First-principles data

a-InGaZnO4 (cooling rate 3 K/ps), O atom (bonded to 2 In and 2 Zn; 2.88 Å from the defect) at interstitial H (charge -1; as H on metal; nearest metals Zn at 1.6 Å, Ga at 2.0 Å, Zn at 2.2 Å, Zn at 2.8 Å and Ga at 2.9 Å) / LAK on r2SCAN geometries (remark: such values missed their lab check; a learned potential made the glass; usually not the lowest form at this charge) / quadrupole coupling C_Q of ¹⁷O: 3.53 MHz